Computed values

DFT (r2SCAN) run on tetragonal Hf3Si2 in P4/mbm, As as a dilute alloying solute finished: solution energy of As on the Si site = -1.74 eV, ΔH_sol(As on Si site) at saturation = 0.06 eV, As_Si defect relaxation volume ΔV_rel = 1.3 Å^3, As–vacancy binding energy for As on the Si site = 0.62 eV